{"formula": "CuGaSeTe", "case": "two-dimensional structure", "xc": "r²SCAN", "calculated electronic band gap [eV]": 0.00}
{"formula": "LuTlTe2", "sg": "I4/mcm, #140", "xc": "GGA-PBE", "calculated electronic band gap [eV]": 0.94}
{"formula": "Zr2CSi", "sg": "Pmmn, #59", "case": "under an applied pressure of 12 GPa", "xc": "GGA-PBEsol", "calculated electronic band gap [eV]": 0.00}
{"formula": "ordered Hf0.25Ti0.25Zr0.5O2", "sg": "I-42m, #121", "xc": "HSE06", "calculated electronic band gap [eV]": 5.02}